First-principles data

compound & space group & functional & result \\
\hline
Cs5NpS6 & C2/m & r2SCAN+rVV10 & mean Bader atomic volume of cesium 39.5 Å³; mean Bader atomic volume of neptunium 16.7 Å³; mean Bader atomic volume of sulfur 34.8 Å³ \\
Nb5Rh6Sn & Cmmm & DFT-r2SCAN & mean Bader atomic volume of niobium 13.6 Å³; mean Bader atomic volume of rhodium 17.6 Å³; mean Bader atomic volume of tin 16.2 Å³ \\
Fr2S3 & Cmc21 & r2SCAN+rVV10 & mean Bader atomic volume of francium 41.9 Å³; mean Bader atomic volume of sulfur 30.5 Å³ \\
Sc2CuGa3 & Pmm2 & DFT-r2SCAN & mean Bader atomic volume of scandium 11.7 Å³; mean Bader atomic volume of copper 17.7 Å³; mean Bader atomic volume of gallium 20.3 Å³ \\